Computed values

r2SCAN meta-GGA predicts that an O atom (bonded to 4 In; 2.46 Å from the defect) at interstitial H (charge -1; as H on metal; nearest metals In at 1.9 Å, In at 2.0 Å, In at 2.9 Å, In at 3.3 Å and In at 3.4 Å) in amorphous In₂O₃ (remark: such values missed their lab check; a learned potential made the glass; the structure isn't a minimum in HSE06; usually not the lowest form at this charge) has a quadrupole coupling C_Q of ¹⁷O of 1.82 MHz and a field-gradient asymmetry η of 0.70.

rev-vdW-DF2 predicts that the decomposition of adsorbed Co(CO)₃(NO) to adsorbed Co(CO)₂(NO) and CO over Co/Si-terminated CoSi(100) with 13.7 preadsorbed silicon atoms per square nanometer (surface cell area 1.17 nm²) (remark: this method missed its lab check on clean surfaces' barriers) has an energy of the transition state relative to the gas-phase reactant of -1.17 eV.

ωB97M-V/SMD//B3LYP-D4 predicts that aqueous-phase Si–N bond scission by F⁻/NH₄⁺ in the SiN_x model cluster Si(NHSiH₃)₂(NH₂)-NHSiH₃ (3 extra explicit H2O, [preassociated etchant] = 1 M, associative mechanism) (remark: this method missed its lab check) has an electronic energy of the third intermediate relative to the separated reactants (adduct) of -48.2 kJ/mol, an electronic energy of the fourth transition state relative to the separated reactants (Si-N breaks) of -38.3 kJ/mol and an electronic energy of the product complex relative to the separated reactants of -111.8 kJ/mol.

RPBE ΔSCF on r2SCAN+rVV10 geometries predicts that a surface Ta atom (bonded to 5 N, and to N of the adsorbate; 0.5 Å below the adsorbate-free surface's top heavy atom; one of 2 alike) beside intact adsorbed Ta(NMe2)5 on distorted cubic TaN(100) without adsorbates (θ = 0.65 nm⁻²) (remark: its lab check passed, but had no case like this; the thin slab distorts; the surface is metastable, as it has a lower form; partly dissociated, with a bond stretched by over 18%; the slab is probably too thin, so it may be 0.4 eV off; its calibration, in a metal, may not carry over) has a core-level Ta 4f7/2 binding energy (from the Fermi level, calibrated to one measured line) of 23.72 eV.

optB88-vdW//rev-vdW-DF2 predicts that the reaction H2* + Cl* → HCl* + H* on Si-terminated tetragonal MoSi2(112) precovered with 8.1 Cl per nm² (1.24 nm² cell) (remark: not checked against measurements; the surface itself rearranges; the layer rearranges into a lower form than its reference; the layer has a lower arrangement that the search missed; may include a further rebuilding of the surface) has a reaction energy (each species adsorbed separately) of -0.02 eV.

rev-vdW-DF2 predicts that monolayer boron phosphide on a polar monolayer of α-In2Se3-type Ga2Se3 (2×2 on √3×√3 cells, rotated by 30°, the polar layer strained to fit, the polar layer's dipole away from boron phosphide, which lies on its sixfold side) (remark: not checked against measurements) has a valence band maximum relative to the vacuum above of -5.362 eV and a conduction band minimum relative to the vacuum above of -4.728 eV.

r2SCAN ΔSCF on r2SCAN+rVV10 geometries predicts that a surface Cu atom (bonded to O, and to O of the adsorbate; 0.6 Å below the adsorbate-free surface's top heavy atom; one of 2 alike) beside reacted hexafluoroacetylacetone (enol) (split into C5HF6O2 (on Cu) and H (on O)) on clean Cu₂O(111) (θ = 0.81 nm⁻²) (remark: its lab check passed, but had no case like this; another termination may be more stable; the surface is metastable, as it has a lower form; includes a rearrangement of the slab; other products may be lower; less sure for a transition metal in a compound) has a core-level Cu 2p3/2 binding-energy shift (relative to the substrate's own line) of 0.26 eV, an initial-state part of the Cu 2p3/2 shift (relative to the substrate's own line) of -0.23 eV and a final-state (screening) part of the Cu 2p3/2 shift (relative to the substrate's own line) of 0.49 eV.

HSE06 hybrid DFT predicts that the point defect Auᵢ in MgO (Fm3̄m, no. 225) (ground-state configuration along the migration path) (remark: a rival form or path lies close; not checked against measurements) has a relaxation volume (charge -1, Fermi level at the valence band top) of 45.5 Å³ and a relaxation volume (charge -1, Fermi level at the conduction band bottom) of 35.2 Å³.

HSE06 hybrid DFT gives a C vacancy near the interface of Al2O3 on 4H-SiC(0001) (1.4 Å into the 4H-SiC from interface 1, the Si face, (0001), of 4H-SiC against Al2O3, at a site bonded to 4 Si) (remark: one site in one model; a metastable level; this method missed its lab check) a transition level above valence band of amorphous Al2O3 (-1/-2) of 4.31 eV and a transition level below conduction band of amorphous Al2O3 (-1/-2) of 1.13 eV.

r2SCAN on r2SCAN+rVV10 geometries gives a free-standing (101) film of 6 cation layers cut from tetragonal (P42/nmc) Hf0.5Zr0.5O2 (indexed on a 3.6 × 3.6 × 5.2 Å cell, Hf and Zr in alternate planes, bare, doped with 2 Sm for Hf and 1 O vacancy per 45 Å² cell, dopants in the second cation layer) (remark: the same calculation in r2SCAN+rVV10 missed its lab check; the doped film is only metastable with the dopants in the middle; includes a rearrangement of a face with the dopants in the middle) a segregation energy from the film's middle (negative if favorable) of -0.522 eV per Sm.

r2SCAN on HSE06 geometries predicts that the point defect Ni_{C} in cubic diamond (C) (charge 0, spin 1, about C3v symmetry, nucleus: Ni with 4 C at 1.76 to 1.77 Å, part of the defect and with the most spin) (remark: transition-metal guests' couplings missed their lab check; much of the isotropic part may be the PAW potential's error; the orbital term is left out, and may be large) has an isotropic ⁶¹Ni hyperfine coupling a of 21.3 MHz.

HISS predicts that the point defect Hg_{Ge} in tetragonal GeO₂ (M_tot = 2 μ_B at q = 0, M_tot = 1 μ_B at q = -1) has a mass-weighted displacement ΔQ between the charge states (0/-1) of 1.10 amu^½ Å and a largest displacement of an atom between the charge states (0/-1) of 0.11 Å.

r2SCAN ΔSCF on HSE06 geometries gives an O atom (bonded to 1 Si at 1.62 Å and 2 Al at 1.81 to 2.09 Å; 3.1 Å from the defect's centre; 3.1 Å into the amorphous Al2SiO5 from the interface at the Ga face (0001) of GaN) at a Ga dangling bond (backed by three N) with added OH (charge 0; 0.2 Å into the amorphous Al2SiO5 from the interface at the Ga face (0001) of GaN) in a stack of Al₂SiO₅-on-GaN heterostructure with (0001) substrate orientation (remark: atoms' shifts narrowly missed their lab check; one small model of the interface) a core-level O 1s binding-energy shift (relative to the mean line inside the amorphous Al2SiO5 without the defect) of -0.06 eV.

HSE06 on r2SCAN+rVV10 geometries gives wurtzite Zn0.67Mg0.33O with Li on 4.17% of the cation sites and compensating vacancies on 2.08% of the O sites (stress-free, one quasi-random Zn30Mg16Li2O47 cell, lowest unconstrained path found for polarization reversal in 48 formula units) (remark: not checked against measurements; its saddle is one of uniform reversal) a switching barrier of 54.4 meV per formula unit.

r2SCAN meta-GGA gives the As_{N}–B_{Ga} complex in wurtzite GaN (charge 0, Cs symmetry, local vibrational mode: the 4th highest of 5, in a phonon gap) a share of the mode's kinetic energy (on an N 1.65 Å from the defect's B) of 0.26, a share of the mode's kinetic energy (on the defect's B) of 0.24, a share of the mode's kinetic energy (on an N 1.63 Å from the defect's B, the higher in share of 2 such) of 0.16, a share of the mode's kinetic energy (on an N 1.63 Å from the defect's B, the lower in share of 2 such) of 0.15 and an angle of the motion from the c axis (for the defect's B) of 23 degrees.

binary-encounter-Bethe (BEB) theory on G0W0 levels//ωB97X-D3(BJ) gives gaseous MoBr3 (name: molybdenum tribromide) (remark: not checked against measurements) a total electron-impact ionization cross section at 10 eV of 0.156 Å², a total electron-impact ionization cross section at 12 eV of 0.989 Å², a total electron-impact ionization cross section at 15 eV of 4.23 Å², a total electron-impact ionization cross section at 20 eV of 8.88 Å², a total electron-impact ionization cross section at 30 eV of 14.2 Å² and a total electron-impact ionization cross section at 50 eV of 17.7 Å².

r2SCAN meta-GGA gives an O atom (bonded to 2 In and 1 Ga; 3.29 Å from the defect) at an O vacancy holding one H (charge -1; as H on metal; the missing O was bonded to 1 In and 3 Zn; nearest metals Zn at 1.7 Å, Zn at 1.9 Å, Zn at 2.0 Å, In at 2.4 Å and Zn at 3.6 Å) in amorphous 1:1:4 indium-gallium-zinc oxide (remark: such values missed their lab check; a learned potential made the glass; it may ionize in a larger cell; metals trap two of the electrons, and in HSE06 such forms are almost never as stable as charge +1; includes a lasting rearrangement of the glass) a quadrupole coupling C_Q of ¹⁷O of 3.85 MHz and a field-gradient asymmetry η of 0.87.

LAK on r2SCAN geometries gives a Ga atom (bonded to 4 O; 2.96 Å from the defect) at interstitial H (charge -1; as a hydroxyl; nearest metals Ga at 2.3 Å, Ga at 2.4 Å, Ga at 2.6 Å, Ga at 3.0 Å and In at 3.3 Å) in In-Ga-O in the amorphous phase (In:Ga at. ratio 1:2) (remark: such values missed their lab check; a learned potential made the glass; metals trap two of the electrons, and in HSE06 such forms are almost never as stable as charge +1) a quadrupole coupling C_Q of ⁷¹Ga of -11.9 MHz.

r2SCAN on r2SCAN+rVV10 geometries predicts that the reaction Si-O + H2O → Si-OH + H-O of one molecule with one Si-O bond in a-TiSi₂O₆ (one representative site, d(Si–O) = 1.61 Å, ∠Si–O–Si = 134°, attacked Si bound to 4 O, leaving O to 2 Si) (remark: barely checked against measurements; a learned potential made the glass; other bonds change too; probably about 0.2 eV too low, to judge by coupled cluster on molecules; the search is unsure in glasses with a metal; the attacked bond doesn't fully break; counted from a lower form of the glass) has a transition-state energy (relative to the free gas and the empty glass) of 1.47 eV.

HSE06 hybrid DFT predicts that the point defect Y_{Hf} in ordered Hf₀.₅Zr₀.₅O₂ (Pc, no. 7) (polar orthorhombic phase, Hf and Zr in alternate (001) planes, charge 0, spin 1/2, about C1 symmetry, nucleus: O with 2 Hf at 2.06 to 2.12 Å and 1 Zr at 2.18 Å, 2.7 Å from the atom with the most spin) (remark: a lower, rearranged state exists; the defect's images may have set the spin's place) has an isotropic ¹⁷O hyperfine coupling a of -6.37 MHz, an axial ¹⁷O hyperfine coupling b (A∥ = a + 2b) of -7.30 MHz, a quadrupole coupling eQVzz/h of ¹⁷O of 1.01 MHz, a field-gradient asymmetry η of 0.60, a net spin on the atom (in its Voronoi cell) of 0.041 electrons and a net s spin on the atom (in its PAW sphere) of 0.001 electrons.

r2SCAN + T-matrix and Boltzmann transport predicts that W on In's site in wurtzite InN (P63mc) (charge +3, no free-carrier scattering, 1e20 defects/cm³, 300 K, relaxation-time approximation) (remark: this method missed its lab check on dopants that give free carriers; the defect's scattering is probably a little low) has a phonon frequency (below which 50% of the heat is carried) of 1.5 THz and a phonon mean free path (below which 50% of the heat is carried) of 460 nm.

r2SCAN meta-GGA gives 3C-SiC (F-43m) with O on 1.56% of the Si sites (7.6×10²⁰ cm⁻³) (periodic array of neutral dopants, at the undoped r2SCAN lattice, site symmetry mm2, no spin-orbit coupling) (remark: not checked against measurements) a calculated mean energy of the lowest majority-spin impurity band in the gap (above the valence band edge) of 0.05 eV, a calculated bottom of the lowest majority-spin impurity band in the gap (above the valence band edge) of -0.05 eV, a calculated top of the lowest majority-spin impurity band in the gap (above the valence band edge) of 0.14 eV, a filling of the lowest majority-spin impurity band in the gap of 100 %, a share on O of the lowest majority-spin impurity band in the gap of 14 % and a share on O's neighbors of the lowest majority-spin impurity band in the gap of 34 %.

HSE06 on r2SCAN geometries gives an O atom (bonded to 2 Ga and 1 Zn; 2.75 Å from the defect) at an O vacancy holding two H (charge 0; as two H on metals; the missing O was bonded to 2 Ga and 1 Zn; nearest metals Ga at 2.0 Å, Zn at 2.0 Å, Ga at 2.3 Å, Ga at 3.2 Å and Ga at 3.2 Å) in Ga-Zn-O in the amorphous phase (Ga:Zn at. ratio 2:1) (remark: such values missed their lab check; a learned potential made the glass) a quadrupole coupling C_Q of ¹⁷O of 5.82 MHz.

HSE06 hybrid DFT predicts that interstitial H near the interface of pseudomorphic Al0.25Ga0.75As on GaAs(001) (2.8 Å into the Al0.25Ga0.75As from interface 1, bonded to 1 As + 1 Ga at charge +1, bonded to 1 Al at charge -1) (remark: one site in one model; a metastable level; this method missed its lab check) has a transition level above valence band of GaAs (0/-1) of 0.11 eV, a transition level below conduction band of GaAs (0/-1) of 1.14 eV, a transition level above valence band of Al0.25Ga0.75As (0/-1) of 0.25 eV and a transition level below conduction band of Al0.25Ga0.75As (0/-1) of 1.32 eV.